Computed values

When the (101) surface of Ta4GeSi in P4/mcc (7.9 Å thick film) is calculated with BEEF-vdW, the work function Φ is 4.28 eV.

We ran LDA on the (001) surface of AuZn in P213 (10.0 Å thick film) and found that its work function Φ is 4.99 eV.

When a (001)-oriented film of Ni8Ga2Sb (ca. 11 Å thick, in the ordered crystal's own setting) is calculated with HSE06, the work function Φ is 4.45 eV.

When the (10-10) surface of MgRuAs in P-62m (11.6 Å film) is calculated with PBEsol, the work function Φ is 4.23 eV.